With r2SCAN, we obtain for F_i-Pt_Si in elemental silicon-I (charge 0, C1 but nearly Cs symmetry, local vibrational mode: the only one, mainly a stretch of Si-F) an isotope shift of the harmonic wavenumber (³⁰Si in place of ²⁸Si at a Si 1.72 Å from the defect's F) of -5.9 cm-1.